First-principles data

| compound | symmetry | system | method | remark | result |
|---|---|---|---|---|---|
| Ba4ScNb3O12 | Im-3m | neutral Ba vacancy, 40-atom cell, from the pure elements | MACE-MPA-0 (machine-learned potential) | - | energy of formation 2.6 eV |
| PbFrCO<sub>3</sub>F(11-20) slab | P-6m2, no. 187 | 13.5 Å film | r2SCAN | doubtful: the cells may differ in a second way, such as a distortion that only some of them made, so their differences needn't come from the stated change | computed minimum vertical band gap 3.854 eV |
| Al<sub>3</sub>FeMn<sub>2</sub> | P4/mmm, no. 123 | - | HSE06 | - | mean density of states in a window of roughly ±0.4 eV centred on E<sub>F</sub> 0.344 states/eV per atom; degree of spin polarisation around E<sub>F</sub> -30.83 %; largest on-site spin moment 3.776 μB |
| A15 IrNb<sub>3</sub> | - | Rh-on-Nb substitution, 1 in 24 | TM | doubtful: it includes the strain energy of another functional's geometry | substitution energy 0.2 eV |